Calculated properties

We ran GGA-PBEsol on Sc-doped tetragonal (P42/nmc) ZrO2 with Sc on 6.25% of cation sites and compensating vacancies on 1.56% of O sites (in-plane lattice fixed to the polar phase's (111) plane at +1% biaxial strain, most stable orientation of this phase, one Zr30Sc2O63 special quasirandom structure) (remark: the same calculation in r2SCAN+rVV10 missed its lab check) and found that its mean static dielectric constant at fixed strain is 51.4, its strain-clamped static relative permittivity normal to the film, c axis at about 55° to the normal is 37.0, its smallest principal value of ε_r^S (static) is 20.6, its intermediate principal clamped static permittivity ε^S is 48.5 and its highest principal component of the static clamped-strain permittivity is 85.1.
We ran r2SCAN+rVV10 on the removal of one surface atom as SiBr3(g) on initially bare Si(100), with buckled dimers (p(2×2)), after adsorbing 8.5 Br per nm² (1.18 nm² cell) (remark: not checked against measurements; a rebuilt layer, which a real surface needn't reach; an upper bound) and found that its E_removal (easiest site found, any ligands from the surface) is 2.33 eV.
We ran CCSD(T)//ωB97X-D3(BJ) on the gas-phase dissociative electron attachment e⁻ + SiMe3(vinyl) → SiMe3⁻ + C2H3 (remark: not checked against measurements) and found that its E_th (thermochemical, 0 K) is 3.39 eV.
When one tin atom on free-standing monolayer 1H-MoS2 with one molybdenum vacancy is calculated with HSE06+rVV10 on r2SCAN+rVV10 geometries (remark: not checked against measurements; a trap on the path costs more to leave; leaving the opening costs more), the out-of-plane migration barrier through the layer from the landing site is 0.51 eV.
When Pca2₁ ZrO2 with 6.25% Mn on cation sites, compensated by vacancies on 3.12% of O sites (cell and ions relaxed to zero stress, single Zr30Mn2O62 SQS cell) is calculated with r²SCAN (remark: not checked against measurements), the a is 5.275 Å, the lattice constant b is 5.067 Å and the unit-cell parameter c is 5.123 Å.
When Mg-Zr co-doped wurtzite AlN with 8.33% Mg and 8.33% Zr on the cation sites ((0001)-oriented film at +2% biaxial strain, single Al40Mg4Zr4N48 special quasirandom structure) is calculated with r2SCAN+rVV10 (remark: not checked against measurements), the a is 3.238 Å and the unit-cell parameter c is 4.922 Å.
When a Zn atom (bonded to 4 O; 2.74 Å from the defect) at an O vacancy (charge +2; the missing O was bonded to 1 In, 1 Ga and 1 Zn; nearest metals Ga at 2.2 Å, In at 2.3 Å, Zn at 2.3 Å, Zn at 2.7 Å and Zn at 3.2 Å) in amorphous InGaZnO4 (cooled at 3 K/ps) is calculated with r²SCAN (remark: such values missed their lab check; a learned potential made the glass), the C_Q (e²qQ/h) of ⁶⁷Zn is 25.3 MHz and the η_Q is 0.72.
We ran rev-vdW-DF2 on the band of the symmetric C-H stretch of CH3 bonded to C (mixed with the symmetric C-H stretch of CH2 bonded to two C; one mode per cell) at the reacting site after the step N-H* + Si(nPr)Cl3 → N-Si(nPr)Cl2* + HCl on (0001) surface of β-Si3N4 bearing 6.0 NH2 and 6.0 NH per square nanometer (supercell cross-section 1.5 nm²) (remark: not checked against measurements; the product may have lower forms) and found that its per-cell infrared absorption intensity for light polarized normal to the surface is 2.8 km/mol.
When H interstitial in amorphous In-Ga-Zn-O (In:Ga:Zn = 2:3:1) is calculated with HSE06 (relaxed in HSE06) (remark: a learned potential made the glass; not checked against measurements), the site-to-site spread (SD) of the lowest single-hop O–O proton transfer barrier, q = +1 is 0.28 eV.
We ran LDA on rutile-structured TiO2 with 2 yttrium substituted for titanium and 1 missing oxygen atom per 8 formula units (lowest-energy configuration found, (110) film epitaxially strained to MoO2, space group C2, axes of the ideal rutile cell with a ≤ b) (remark: not checked against measurements; the rutile cell is partly reconstructed; functionals give different space groups; for one orientation of the dopants) and found that its lattice constant a is 5.103 Å, its lattice parameter b is 5.103 Å, its c-axis length is 2.763 Å, its volume per f.u. is 35.26 Å^3 and its greatest deviation of any interaxial angle from 90° is 11.4 degrees.
We ran ωB97M-V//ωB97X-D3(BJ) on gaseous Cu(CO)3 (name: tricarbonylcopper) (remark: not checked against measurements) and found that its vertical IP is 6.04 eV, its adiabatic ionisation energy is 5.84 eV, its EA_v is 0.66 eV, its electron affinity (adiabatic) is 0.76 eV and its first VDE of the corresponding monoanion is 0.86 eV.
When wurtzite AlN with substitutional Be (4.17% of cations) and substitutional O (4.17% of anions) (cell and ions relaxed to zero stress, single Al46Be2N46O2 SQS cell) is calculated with HSE06, the c-axis longitudinal acoustic velocity with piezoelectric stiffening is 11.16 km s⁻¹.
When aqueous [Ce(H2PO4)(H2O)8]³⁺ (tricapped trigonal prismatic, singlet, ligand bound by 1 phosphoryl O, protonated at phosphoryl O ×2; ligand, in any protonation state: phosphate) is calculated with B3LYP-D4/C-PCM with 12 explicit outer waters, the mean Ce–O_phosphoryl distance is 2.162 Å, the mean cerium–oxygen distance for inner-sphere water ligands is 2.500 Å, the number of H-bonds donated to outer-shell waters is 14 and the no. of H-bonds accepted from outer H₂O is 3.
We ran r2SCAN ΔSCF on HSE06 geometries on an O atom (bonded to 2 Si at 1.62 to 1.64 Å with an angle of 130°; 2.6 Å from the defect's centre; 0.2 Å into the Si from the interface) at interstitial H (charge 0; spin moment 1 μB; 1.9 Å into the Si from the interface) in a stack of model 2 of the SiO2/Si(001) interface (remark: atoms' shifts narrowly missed their lab check; one small model of the interface; the mean of any spin-split line) and found that its O 1s CLS vs. the same atom with the defect absent is -0.12 eV.
We ran rev-vdW-DF2 on In_6 on single-layer MoS2 (unreacted adsorbed state) (remark: the same calculation in r2SCAN+rVV10 missed its lab check; a larger cell may hold a lower, longer shape) and found that its energy of the heaped or upright form less the flat-lying form is 0.02 eV.
When the band of the rock of CH3 bonded to Si (mixed with the antisymmetric Si-C stretch of CH3 bonded to Si; the 2nd highest in wavenumber of 3 such; 2 modes per cell) at the reacting site after the step O-H* + SiMe3(NMe2) → O-SiMe3* + HNMe2 on ZrO2(-111) (monoclinic, hydroxylated, 4.5 bridging OH/nm²) (supercell cross-section 1.3 nm²) is calculated with r2SCAN+rVV10 (remark: such values missed their lab check in r2SCAN+rVV10; the product may have lower forms), the min. harmonic freq. in the band is 750 cm⁻¹ and the ω_harm (highest mode of the band) is 763 cm⁻¹.
When the uncharged aqueous species [Ni(C2H4NO2)(OH)(H2O)3] (octahedral, triplet, ligand bound by 1 amine N and 1 carboxyl O; ligand, in any protonation state: glycinate) is calculated with ωB97M-V/SMD//B3LYP-D4 with no outer waters, the ligand carboxyl O–Ni Wiberg bond order is 0.18, the WBI(Ni–N_amine) is 0.23, the Wiberg bond order of the Ni–hydroxide bond is 0.25, the WBI_min(Ni–OH2) is 0.12 and the highest WBI among the Ni–H2O bonds is 0.14.
When CO on F-terminated monoclinic HfO2(-111), 18.3 F per nm² (molecular adsorption, coverage 0.76 nm⁻²) is calculated with r2SCAN+rVV10 (remark: the surface is metastable, as it has a lower form), the deformation energy of the surface is 0.21 eV, the deformation energy of the adsorbate is 0.00 eV, the interaction term of the adsorption energy, with adsorbate and surface in their deformed geometries is -0.61 eV, the non-local van der Waals contribution to the adsorption energy is -0.16 eV, the ΔE_ZPE on adsorption is 0.06 eV and the ω_max of the adsorbate (harmonic) is 2254 cm⁻¹.
When OCH3 adsorbed on hydroxylated α-Al2O3(0001) with 15.3 × 10¹⁴ bridging OH per cm² (molecular adsorption, coverage 0.73 nm⁻²) is calculated with r2SCAN+rVV10, the shortest H-bond distance r(H···O), surface-donated is 1.95 Å, the largest C-H bond length change upon adsorption is 0.050 Å and the largest C-O bond length change upon adsorption is -0.018 Å.
When the bcc Mo(110) / Lu-terminated CrB-type LuSi(010) junction (bottom layer named first, 9:4 surface-cell coincidence, residual strain ≤ 1.5%, close-packed rows at 19° to those of the preceding crystal) is calculated with r²SCAN (remark: an idealized interface), the net sheet charge density of the lower Mo (Bader partitioning) is -1.1 e/nm² and the net Bader charge per unit area on the top LuSi is 1.1 e/nm².
When phosphorus replacing germanium at the Shockley partial of 30° character in Ge (germanium) (Fd-3m, No. 227) (Burgers vector 1/6⟨112⟩, line along ⟨110⟩, glide plane (111), core structure: glide set, with its core atoms paired along the line, one defect per 16.1 Å of line) is calculated with HSE06 on r2SCAN geometries (remark: not checked against measurements; an electronic state is unsure), the equilibrium charge state q at the dislocation core for E_F = E_VBM + E_g/2 is 1 e and the most stable charge state in the bulk with the Fermi level at mid-gap is 1 e.
We ran rev-vdW-DF2 on the reaction H2* → 2 H* on Al/Ni-terminated NiAl(110) precovered with 8.5 O per nm² (cell cross-section 0.94 nm^2) (remark: this method missed its lab check on clean surfaces' barriers) and found that its reaction barrier measured from the adsorbed reactant is 0.41 eV, its reverse E_a relative to isolated adsorbed products is 0.29 eV, its apparent activation energy relative to the gas-phase reactant is 0.33 eV and its transition-state energy relative to that on the clean surface, both referenced to the gas phase is 0.16 eV.
We ran r2SCAN+rVV10 on an O atom (bonded to 3 Ru of the surface) of adsorbed atomic O on Ru(0001) with 1 ML of H in fcc sites (coverage 0.99 × 10¹⁴ cm⁻²) (remark: at best metastable, as a reacted form is lower; a bond of the surface opens) and found that its min. O-Ru bond length (to surface) is 1.98 Å, its largest O(adsorbate)–Ru(surface) bond distance is 1.99 Å and its vertical distance above the highest heavy atom of the adsorbate-free surface is 1.2 Å.
When one NO molecule in hydrogenated amorphous carbon (a-C:H) with 36% H (modelled as C96H54) (at one cell's bottleneck, in a ring of 26 C atoms, centred 1.38 Å from the nearest atom of the undisturbed glass, closest contact N to H 1.56 Å) is calculated with transition-state theory on r2SCAN+rVV10 (remark: not checked against measurements; the glass is a bond-switching model; the search can miss sites where the gas takes an electron or reacts; may hold only below about 10^5 Pa; the barrier is only a lower bound for its path; uncertain by an order of magnitude or more; a real film may be far more permeable), the log_10 of the 25 °C dilute-gas permeability through that cell, expressed in mol s⁻¹ m⁻¹ Pa⁻¹ is -42.0.
When an N atom (in C6H18N3Sn; bonded to 2 C and Sn; one of 2 alike) of reacted Sn(NMe2)4 (split into C6H18N3Sn (on Al and Ru) and C2H6N (on Al and Ru)) on pristine RuAl(110) (coverage 1.00 × 10¹⁴ cm⁻²) is calculated with RPBE ΔSCF on r2SCAN+rVV10 geometries (remark: not checked against measurements; other products may be lower), the N 1s binding energy shift with respect to N bound to 2 C and one Sn in gas-phase TDMASn after adding the work function of the adsorbate-free surface is -1.10 eV.
We ran r2SCAN+rVV10 on aluminum- and antimony-doped TiO2 anatase (1 Al and 1 Sb in place of titanium in 16 formula units) (lowest-energy configuration found, zero stress, space group Pmm2) (remark: not checked against measurements) and found that its O weight at the valence band maximum (VBM) is 0.96 and its Ti contribution to the conduction band minimum is 0.98.
When the reaction NMe3 → C3H8N* + H* (by C-H scission; NMe3 = trimethylamine) on bare Cu(111) (0.88 nm² cell, gas at 10 Pa) is calculated with transition-state theory on rev-vdW-DF2//r2SCAN+rVV10 (remark: this method missed its lab check on sticking probabilities), the Arrhenius activation energy of the reaction from the adsorbed state at 250 °C is 0.96 eV, the log10(k/s⁻¹) from the adsorbed state at 250 °C is 4.4, the log10 of the reverse rate constant in s⁻¹ at 250 °C is 11.2 and the log10 of the reactive sticking coefficient at 250 °C is -5.6.
When Ti on Zr's site in ZrSiO4 (I41/amd) is calculated with r²SCAN, the closest titanium–oxygen distance, charge state -2 is 2.12 Å and the Ti dopant offset from the lattice site at q = -2 is 0.15 Å.
When a Ga atom (bonded to 4 O; 3.64 Å from the defect) at interstitial H (charge -1; as a hydroxyl; nearest metals Zn at 2.4 Å, In at 2.7 Å, Ga at 2.7 Å, Zn at 2.7 Å and In at 2.8 Å) in amorphous InGaZnO_x (In/Ga/Zn molar ratio 1/3/2) is calculated with LAK on r2SCAN geometries (remark: such values missed their lab check; a learned potential made the glass; metals trap two of the electrons, and in HSE06 such forms are almost never as stable as charge +1; includes a lasting rearrangement of the glass), the ⁷¹Ga C_Q is -14.0 MHz.
We ran r²SCAN on Se substituting for Nb at the unstable stacking fault for 1/2[1-11] slip on (110) in Nb (niobium metal) (Im-3m, No. 229) and found that its Q_Bader(Se), site nearest the fault plane is -1.22 e, its d_min(Se–X) at the site nearest the fault plane, X = any neighboring atom is 2.735 Å, its selenium Bader net charge away from the fault (bulk-like site) is -1.17 e, its nearest-neighbor distance of Se far from the fault is 2.857 Å and its defect relaxation volume away from the fault, in the bulk-like region is -2.7 Å^3.
When the reaction HCl* → Cl* + H* on Si-terminated tetragonal MoSi2(112) precovered with 8.1 Cl per nm² (cell cross-section 1.24 nm^2) is calculated with rev-vdW-DF2 (remark: this method missed its lab check on clean surfaces' barriers; the surface itself rearranges; the layer rearranges into a lower form than its reference; the layer has a lower arrangement that the search missed; counts from the reactant's rearranged layer; the top may be too high, as its layer is in a higher form than the reactant's; may include a further rebuilding of the surface), the reaction barrier measured from the adsorbed reactant is 0.86 eV.
We ran scalar-relativistic r2SCAN on an isolated pair of neutral Cl and Sb atoms (lowest electronic state found) and found that its E(next) − E(lowest) for the electron configurations found at R = 0.3 Å is 0.46 eV, its E(next) − E(lowest) for the electron configurations found at R = 0.45 Å is 0.01 eV, its E(next) − E(lowest) for the electron configurations found at R = 0.6 Å is 0.03 eV and its E(next) − E(lowest) for the electron configurations found at R = 0.7 Å is 0.75 eV.